Simulation summary

Calculations on a V_O–S pair near the amorphous SiO2/1L MoS2 heterointerface (1.8 Å into the amorphous SiO2 from interface 1) with HISS (remark: one site in one model; not checked against measurements) yield a binding energy (positive if bound) relative to a free S atom (charge 0 before and after) of 5.41 eV, a binding energy (positive if bound) relative to a free S atom (Fermi level at mid-gap of monolayer MoS2) of 5.41 eV and a binding energy (positive if bound) relative to a free S atom (Fermi level at the CBM of monolayer MoS2) of 5.41 eV.